r²SCAN + T-matrix and Boltzmann transport run on GaInZnO₄ in R3m, substitutional cobalt on the zinc site (Co_Zn), ordered host lattice, charge-neutral defect with 3 unpaired electron spins, N_defect = 1 x 10^20 cm^-3 (remark: this method missed its lab check; leaves out scattering by the defect's spin or reorientation; the real, disordered material conducts heat much less well) finished: κ_lat perpendicular to c at 300 K = 27.1 W/m-K, c-axis lattice thermal conductivity κL at 300 K = 17.2 W/m-K
r²SCAN + T-matrix and Boltzmann transport run on 4H-SiC, substitutional rhenium on the carbon site (Re_C), 4H host, Re shifted off the k-type C site on relaxation, q = +1 with 2 unpaired e⁻, scattering by free electrons and holes ignored, orientation-averaged (remark: this method missed its lab check on dopants that give free carriers; the defect's scattering is probably a little low; leaves out scattering by the defect's spin or reorientation) finished: κ_lat(300 K) at a defect concentration of 1×10¹⁷ cm⁻³ = 422 W/m-K, κL at 300 K with 1 × 10¹⁸ defects/cm³ = 384 W/m-K, phononic thermal conductivity at 300 K with 1 × 10¹⁹ defects per cubic centimetre = 271 W/m-K, lattice thermal conductivity (LTC) with 1 × 10^20 defects/cm^3 at T = 300 K = 108 W/m-K